First-principles data

Compound  Symmetry  System  Functional  Remark  Result
AuAgTe4  P2/c  neutral Te vacancy (4-fold site), 24-atom cell  PBEsol  -  mean outward shift of the defect site's first shell of neighbours 0.089 Å; largest shift of a host atom 0.313 Å
NbFeSb  F-43m  (110) surface, 10.4 Å film  PET-OMat-S (machine-learned potential)  -  surface energy 1.72 J/m²
CaF2  -  (010) film, about 8 Å thick  PBE0@PBE  -  computed smallest direct gap 8.719 eV
MgCdZn2O4  Amm2  -  PBEsol  -  volume 13.4 Å³ per atom
MoSeTe  P6_3mc  -  LDA  -  computed band gap 0.56 eV
AuCuAl4  I422  (100)-oriented surface, 9.2 Å thick  PBE  -  density of states within about 0.2 eV of the Fermi level 0.291 states/eV per atom
AsSbBr3I3  -  nanosheet  r2SCAN  doubtful  ionization potential 6.93 eV
InGa4Al3Sb6As2  Pm  neutral Al vacancy (next to 2 As and 2 Sb), 32-atom cell, from the pure elements  SevenNet-0 (machine-learned potential)  -  formation energy 1.60 eV
zinc-blende GaP  F-43m  (110)-oriented surface, 5.8 Å thick  PBEsol  -  mean distance to the nearest neighbour 2.335 Å; distance between the film's outermost nuclei 4.269 Å; shortest distance between two atoms 2.319 Å
ZrHfO4  Pmmn  -  r2SCAN  -  lattice constant a 3.581 Å; lattice constant b 3.582 Å; lattice constant c 10.40 Å; density 8.307 g/cm³; mean distance to the nearest neighbour 2.064 Å; shortest distance between two atoms 2.057 Å
Li2Mg  Cmcm  Sn_Mg, 1 in every 12 substituted  MACE-MPA-0 (machine-learned potential)  -  substitution energy -1.24 eV
IrPt  R-3m  V_Pt^0, Ir-rich environment, 32 atoms per supercell  optB88-vdW  doubtful: it includes the strain energy of another functional's geometry  formation energy 1.00 eV